Simulation summary

r²SCAN+rVV10 run on orthorhombic hafnium arsenide (HfAs2) [Pnma] finished: bulk modulus = 125 GPa
PBEsol, with the gap widened to HSE06's run on monoclinic cesium erbium telluride (Cs3ErTe3) [C2/m] (remark: 4f levels left out) finished: high-frequency dielectric constant with the band gap corrected to the HSE06 value = 3.6, static relative permittivity εr with the bandgap opened to match HSE06 = 7.6
r²SCAN+rVV10 run on Hf4C3 [C2/m] finished: bulk modulus = 197 GPa
Meep, on r²SCAN with the gap of HSE06 run on trigonal GaBiTeO6 [P-31c] finished: zone efficiency of a planar lens at 365 nm = 75.5 %
r2SCAN run on monoclinic yttrium zirconium nitride (YZr5N4) [C2/m] finished: modulus of rigidity = 105 GPa, elastic modulus = 263 GPa
HSE06 run on rhombohedral Ag3Mo3O13As [R-3m] finished: mean atomic volume = 17.9 Å3/atom
HSE06 run on BaBiO(BO3) [Pnma] finished: formation energy per atom = -2.25 eV per atom
r²SCAN+rVV10 run on orthorhombic barium zinc fluoride (BaZnF4) [Cmc21] finished: bulk modulus = 63 GPa
r2SCAN run on SrLaBi [I4/mmm] finished: bulk modulus = 34 GPa
HSE06 run on hexagonal neodymium zinc phosphide (NdZn3P3) [P63/mmc] finished: formation energy per atom = -0.73 eV per atom
Boltzmann equation in r²SCAN run on MgAuF5 [P-1] finished: wave-like tunneling fraction of the lattice thermal conductivity at 300 K from the Boltzmann transport equation with r2SCAN = 7.65 %, ratio of κL in the most conductive direction to that in the least conductive at 300 K (Boltzmann transport, r²SCAN) = 2.24, lowest directional κL at 300 K (r2SCAN, phonon BTE) = 2.62 W m-1 K-1, mean phonon Γ/ω at 300 K (r2SCAN BTE) = 3.67 %, directionally averaged lattice contribution to the thermal conductivity at 300 K (DFT, r2SCAN) = 4.32 W m-1 K-1
r²SCANh run on orthorhombic GaLuO3 finished: computed E_gap = 5.71 eV
r²SCAN+D4 run on rhombohedral aluminum selenide (AlSe) [R3m], (11-20) slab finished: specific surface energy = 0.84 J m⁻²
AMSET without the carriers' screening of phonons (r²SCAN's bands fitted to HSE06's, with spin-orbit coupling) run on Ge4Te3Se [R3m] finished: μe (AMSET, 300 K) = 167 cm²/Vs, (S²σ)_max (n-type, T = 300 K, AMSET) = 15.2 μW/(cm K²), n-type Seebeck coefficient S (10¹⁹ cm⁻³, 300 K, AMSET) = -222 uV/K, peak n-type ZT at 300 K with an assumed lattice thermal conductivity = 0.34, AMSET electron mobility along the second-best axis at 300 K = 100 cm²/Vs, Fröhlich scattering rate for electrons in the pristine material at 300 K = 27.0 per ps
HSE06 run on orthorhombic calcium uranium oxide (CaU2O6) [Immm] finished: computed E_gap = 2.56 eV
MPB, on r²SCAN+rVV10 with the gap of HSE06 run on tetragonal potassium indium telluride (KInTe2) [I4/mcm] finished: shortest wavelength with anomalous dispersion in a waveguide = 834 nm
BSE on r²SCAN run on monoclinic ordered BeSnAs1.5P0.5 [C2] finished: P K-edge linear dichroism = 0.50 Mb, redshift of the first phosphorus K-edge peak from the conduction band onset by the Bethe-Salpeter equation = 0.0 eV
r2SCAN run on monoclinic ZnCu2SiTe3S [Cm] finished: lattice contribution to the thermal conductivity at 300 K, maximized over direction (Boltzmann equation, r2SCAN functional) = 6.40 W m-1 K-1
a thermal average over PBEsol's bands (fitted to HSE06's) run on Cd2SeS [I-42d], carriers: both finished: conduction-band conductivity mass m*σ based on HSE06 band energies = 0.147 m₀
HSE06 run on monoclinic magnesium mercury telluride (Mg2HgTe3) [Cc] finished: computed lowest direct bandgap = 2.07 eV, bandgap calculated with spin–orbit coupling (SOC) = 1.79 eV
r2SCAN run on Zr4Ru [I4/m], (210) surface finished: specific surface energy = 1.78 J m⁻²
r2SCAN run on tetragonal Zr-Cd compound Zr5Cd3 [P4/mmm] finished: calculated density = 7.45 g/cc, energy relative to competing phases = -1 meV atom⁻¹, cohesive energy = 4.09 eV per atom, electronic density of states at the Fermi level N(EF) = 0.80 per eV per atom
r²SCAN+rVV10 run on orthorhombic ErSeI [Pmmn] (remark: 4f moments left out) finished: magnetization M = 0.00 μ_B/atom
r²SCAN+rVV10 run on monoclinic copper magnesium indium telluride (CuMgInTe3) [Cm] finished: formation energy per atom = -0.54 eV per atom